[HSE06 hybrid DFT] tetragonal Nb₅Ru₃ (P4/mmm, no. 123), neutral niobium-on-ruthenium antisite defect (NbRu) (site 2 of 2), calculated in a cell of 32 atoms: density of states within about 0.4 eV of the Fermi energy = 0.697 states/eV per atom
[r2SCAN meta-GGA] trigonal PbPd₉Sn₂ (P-3m1, no. 164): calculated Eg = 0.00 eV
[DFT (PBEsol)] NaCl-type NNp, (001) face, slab thickness = 9.6 Å (remark: doubtful: differences from other cells or methods may come from unequal k-meshes, smearings or other settings): max. atomic spin moment ms = 2.722 Bohr magnetons
[HSE12] orthorhombic AsBiSr (Cmcm, no. 63), (001) face, slab thickness = 8.7 Å (remark: doubtful: the cells may differ in a second way, such as a distortion that only some of them made, so their differences needn't come from the stated change): density of states within about 0.2 eV of the Fermi energy = 0.245 states/eV per atom
[DFT (PBEsol)] tetragonal Pd₂PuSi₂ (I4/mmm, no. 139), (100) face, slab thickness = 6.1 Å (remark: not the ground state): density of states within about 0.2 eV of the Fermi energy = 2.056 states/eV per atom, spin polarization near EF = 70.55 %, max. atomic spin moment ms = 5.373 Bohr magnetons
[DFT (PBEsol)] tetragonal ordered MgS₀.₅Te₀.₅ (I-42d, no. 122): GH = 14.46 GPa, Young's modulus (Voigt–Reuss–Hill average) = 39.28 GPa, elastic stiffness c11 = 57.24 GPa, elastic stiffness c12 = 40.78 GPa, elastic stiffness c13 = 41.02 GPa, elastic stiffness c33 = 56.17 GPa
[PET-OMAD-S (machine-learned potential)] triclinic ordered AgSn₀.₅Ge₀.₅SiP₃ (P1, no. 1): bulk modulus B0 = 81 GPa
[DFT (PBEsol)] CdGeP₂ chalcopyrite, niobium substituting for germanium (NbGe), 1/8 substitution: substitutional energy = 0.52 eV